Simulation summary

Task: estimate the r²SCAN result for F_O in theta-Al2O3 (3-coordinate O site, mean O–Al bond length 1.79 Å, spin-only moments 0 μB (charge +1) and 1 μB (charge 0), charge +1 in a higher-lying local minimum) (remark: one charge is never the lowest (negative U); such energies were too low in their lab check).
Answer: vertical photoionisation energy for electron release from charge state 0 3.19 eV and vertical emission energy for recombination of a valence band hole with the defect in charge state 0 2.37 eV